Bi₆TiV₂O₁₆ (bismuth titanium vanadium oxide) (space group C2, No. 5) / r2SCAN / V quadrupolar coupling constant C_Q (absolute value): 4.51 MHz / highest zero-field quadrupole resonance frequency of the V nuclei: 0.887 MHz
Pa₂ScB₆C₃ (space group P6/mmm, No. 191) / r2SCAN / B quadrupolar coupling constant C_Q (absolute value): 0.995 MHz / highest zero-field quadrupole resonance frequency of the B nuclei: 0.519 MHz / principal EFG component V_zz at the C site: -1.82 ×10²¹ V/m² / EFG asymmetry (C): 0.62
La₃GaN (lanthanum gallium nitride) (space group Cmcm, No. 63) / r2SCAN+rVV10 / N quadrupolar coupling constant C_Q (absolute value): 0.308 MHz / highest zero-field quadrupole resonance frequency of the N nuclei: 0.234 MHz
Y6NiIn2 (space group P-62m) / r2SCAN / In quadrupolar coupling constant C_Q (absolute value): 330 MHz / highest zero-field quadrupole resonance frequency of the In nuclei: 55.1 MHz
intermetallic Sr₂Pt₄Zn₃Ga (space group P4̄m2, No. 115) / r2SCAN / Ga quadrupolar coupling constant C_Q (absolute value): 0.890 MHz / highest zero-field quadrupole resonance frequency of the Ga nuclei: 0.445 MHz
Na3Sc2SbS6 (space group C2/m) / r2SCAN / Sb quadrupolar coupling constant C_Q (absolute value): 32.4 MHz / highest zero-field quadrupole resonance frequency of the Sb nuclei: 9.69 MHz
intermetallic Ca₂IrCuGa (space group Imm2, No. 44) / r2SCAN / Cu quadrupolar coupling constant C_Q (absolute value): 45.1 MHz / highest zero-field quadrupole resonance frequency of the Cu nuclei: 23.7 MHz / principal EFG component V_zz at the Ga site: 10.7 ×10²¹ V/m² / EFG asymmetry (Ga): 0.52 / Ga quadrupolar coupling constant C_Q (absolute value): 44.3 MHz / highest zero-field quadrupole resonance frequency of the Ga nuclei: 23.1 MHz
Sc3Zr3MnBi2 (space group P-62m) / r2SCAN / Zr quadrupolar coupling constant C_Q (absolute value): 9.51 MHz / highest zero-field quadrupole resonance frequency of the Zr nuclei: 2.54 MHz / principal EFG component V_zz at the Mn site: -1.54 ×10²¹ V/m² / EFG asymmetry (Mn): 0.05 / Mn quadrupolar coupling constant C_Q (absolute value): 12.3 MHz / highest zero-field quadrupole resonance frequency of the Mn nuclei: 3.68 MHz
Ni₅GaS (nickel gallium sulfide) (space group P4/mmm, No. 123) / r2SCAN / S quadrupolar coupling constant C_Q (absolute value): 3.85 MHz / highest zero-field quadrupole resonance frequency of the S nuclei: 1.92 MHz
KNiIrF₆ (potassium nickel iridium fluoride) (space group Imma, No. 74) / r2SCAN+U / Ni quadrupolar coupling constant C_Q (absolute value): 15.9 MHz / highest zero-field quadrupole resonance frequency of the Ni nuclei: 7.95 MHz
C5H5Cl2CuNO (space group P21/c) / r2SCAN+rVV10 / Cu quadrupolar coupling constant C_Q (absolute value): 67.9 MHz / highest zero-field quadrupole resonance frequency of the Cu nuclei: 38.1 MHz / principal EFG component V_zz at the O site: 24.8 ×10²¹ V/m² / EFG asymmetry (O): 0.65 / O quadrupolar coupling constant C_Q (absolute value): 15.3 MHz / highest zero-field quadrupole resonance frequency of the O nuclei: 4.30 MHz
Ba₃ZrTa₄O₁₅ (barium zirconium tantalum oxide) (space group P4/mbm, No. 127) / r2SCAN / Ta quadrupolar coupling constant C_Q (absolute value): 1107 MHz / highest zero-field quadrupole resonance frequency of the Ta nuclei: 229 MHz